Computed values

HSE06 run on rhombohedral CdGa₄Sb₄Se (011̄20) (R3m), CdGa₄Sb₄-terminated, with Se beneath, from the bulk band edges finished: E_vac − E_VBM = 4.86 eV
r2SCAN+U run on NiGeO3 (R-3), (10-14) surface, ending in O over 2 O, from the bulk band edges finished: E_vac − E_VBM = 7.73 eV
r2SCAN+rVV10 run on tetragonal HgCdSe₂ (110) (I4̄2d), HgCdSe₂-terminated, with HgCdSe₂ beneath, from the bulk band edges finished: E_vac − E_VBM = 5.72 eV
HSE06 run on zinc blende GaAs (100), terminated by half a layer of Ga, with As beneath, from the bulk band edges finished: E_vac − E_VBM = 4.96 eV [expt.: ionisation energy = 5.23 eV ((100) face, c(4x4) reconstructed surface, UPS)]
r²SCAN run on tetragonal Pd₃PtS₄ (101) (P4₂/m), Pd-terminated, with 2 S beneath, from the bulk band edges finished: E_vac − E_VBM = 5.56 eV
HSE06 run on AgGaGeSe4 (I-4), (001) surface, ending in Ge over 2 Se, from the bulk band edges finished: E_vac − E_VBM = 6.01 eV
HSE06 run on BaBPO5 (P3121), (11-20) surface, ending in 2 O over 2 O, Ba2P2, 2 O, B, O, 2 O and 2 O, from the bulk band edges finished: E_vac − E_VBM = 8.00 eV
r²SCAN run on monoclinic Sb₃O₄Cl (210) (P2/c), SbOCl-terminated, with Sb beneath, from the bulk band edges finished: E_vac − E_VBM = 6.24 eV
HSE06 run on trigonal Mg₄Nb₂O₉ (101̄1) (P3̄c1), terminated by O (out of 3 O), with Mg (out of Mg₂Nb), O (out of 3 O), 2 O (out of 3 O), MgNb (out of Mg₂Nb), 2 O (out of 3 O) and Mg₂Nb beneath, from the bulk band edges finished: E_vac − E_VBM = 7.75 eV
r2SCAN+U run on monoclinic Zn₂Fe₃VO₈ (100) (C2/m), FeVO₄-terminated, with Zn beneath, from the bulk band edges finished: E_vac − E_VBM = 5.19 eV
HSE06 run on titanite-type CaGe₂O₅ (110) (C2/c), O-terminated, with CaGeO beneath, from the bulk band edges finished: E_vac − E_VBM = 8.65 eV
r2SCAN+rVV10 run on alpha-As₂Te₃ (001) (C2/m), As-terminated, with Te beneath, from the bulk band edges finished: E_vac − E_VBM = 4.81 eV
r2SCAN+U run on orthorhombic LaNiB₃O₇ (001) (Cmme), terminated by half a layer of B, with 2 B and 5 O beneath, from the bulk band edges finished: E_vac − E_VBM = 7.21 eV
HSE06 run on cubic Mg₆TiO₈ (100) (Fm3̄m), Mg₂TiO₄-terminated, with O beneath, from the bulk band edges finished: E_vac − E_VBM = 6.76 eV
r²SCAN run on orthorhombic Hf₃O₃N₂ (110) (Cmcm), terminated by 2 N, with O beneath, from the bulk band edges finished: E_vac − E_VBM = 5.84 eV
r2SCAN+rVV10 run on tetragonal In₂AsP (101) (I4̄2d), terminated by half a layer of As, with In beneath, from the bulk band edges finished: E_vac − E_VBM = 4.81 eV
r²SCAN run on hexagonal RbCd(CO₃)F (101̄0) (P6̄m2), Rb-terminated, with 2 O beneath, from the bulk band edges finished: E_vac − E_VBM = 3.84 eV
r²SCAN run on rhombohedral Sr₇CaPt₂O₁₂ (022̄1) (R32), O-terminated, with Sr₂O (out of Sr₂O₂) and O beneath, from the bulk band edges finished: E_vac − E_VBM = 3.89 eV
r2SCAN+U run on tetragonal FeV₂O₄ (110) (I4₁/a), terminated by half a layer of Fe, with V₂O₄ beneath, from the bulk band edges finished: E_vac − E_VBM = 4.05 eV
r2SCAN+rVV10 run on monoclinic In₂Se₅ (112̄) (C2/m), Se-terminated, with In beneath, from the bulk band edges finished: E_vac − E_VBM = 5.51 eV
r²SCAN run on orthorhombic Na₂Mg₂NiH₆ (110) (Pnma), NaH-terminated, with NaMg₂H₂ beneath, from the bulk band edges finished: E_vac − E_VBM = 3.06 eV
r²SCAN run on LaP5 (P21/m), (010) surface, ending in P over half a plane of P, half a plane of P, P and La2P2, from the bulk band edges finished: E_vac − E_VBM = 4.61 eV
HSE06 run on AgAlSeS (I212121), (011) surface, ending in Ag over Se, from the bulk band edges finished: E_vac − E_VBM = 6.32 eV
HSE06 run on triclinic KNa₂P₃O₉ (001) (P1̄), O-terminated, with 2 O beneath, from the bulk band edges finished: E_vac − E_VBM = 7.86 eV